1. tetragonal EuPdAl4Si2 (P4/mmm): r2SCAN plasma energy ħω_p 3.52 eV, root mean square (RMS) electron velocity on the Fermi surface 5.76 ×10⁵ m/s, ρλ 25.8 ×10⁻¹⁶ Ω m², min. plasma freq. 2.86 eV, largest intraband plasma frequency 3.81 eV, resistivity × MFP along the best axis 22.8 ×10⁻¹⁶ Ω m²
2. triclinic Rb3TiF6 (P-1): r2SCAN+U density-of-states mass of conduction electrons 17 m_e, electron effective density of states (Nc) at 300 K 1.8e+21 cm⁻³, splitting between the lowest CB and the next like-spin CB 0.01 eV, opposite-spin CB edge relative to the overall CB minimum 0.56 eV, hole density-of-states effective mass 20 m_e, NV (300 K) 2.3e+21 cm⁻³
3. monoclinic LaCrO4 (P2_1/c): r2SCAN+U bulk modulus B0 106 GPa
4. orthorhombic Ba2Ag5Zn5 (Amm2): r2SCAN spectral reflectance R(λ) at 450 nm 58 %, spectral reflectance R(λ) at 550 nm 65 %, spectral reflectance R(λ) at 633 nm 69 %, spectral reflectance R(λ) at 650 nm 70 %
5. tetragonal Y4IrPd3 (P4/mmm): r2SCAN enthalpy of formation -0.9 eV per atom
6. orthorhombic Y3ScCSb2 (Immm): r2SCAN average Bader volume of Y 17.0 Å3, average Bader volume of Sc 11.9 Å3, average Bader volume of C 17.8 Å3, average Bader volume of Sb 44.1 Å3
7. Gd(SeO4)Cl (C2/m): r2SCAN shifted to the HSE06 gap refractive index n (λ → ∞) 1.80, high-frequency dielectric constant 3.25, n at 589 nm 1.83, birefringence in the long-wavelength limit 0.115, double refraction for 589 nm light 0.125, V-number 43
8. Y3Rh9Si2Sb3 (P-62m): r2SCAN spectral reflectance R(λ) at 450 nm 47 %, spectral reflectance R(λ) at 550 nm 51 %, spectral reflectance R(λ) at 633 nm 53 %, spectral reflectance R(λ) at 650 nm 53 %